Calculated properties

H-terminated Si(111) (one H per surface Si atom), recoil ejection of SiH from the surface, kick 50° from the outward normal at a random open azimuth to the group SiH as a whole, which has 3 Si-Si bonds to the surface and whose Si lies 1.50 Å below the highest atom, 1.15 nm² cell at 0 K, one trajectory after a recoil of 10.3 eV
functional: r2SCAN molecular dynamics
peak restoring force on the SiH group: 2.75 eV/Å
SiH displacement along the outward normal at peak force: 1.05 Å
off-normal angle of the SiH trajectory as it gets clear of the surface: 79 deg
lateral center-of-mass kinetic energy of SiH upon detachment from the surface: 1.73 eV
KE_rot + KE_vib of SiH as it clears the surface: 0.01 eV
kinetic energy in the slab upon escape of the SiH species: 1.05 eV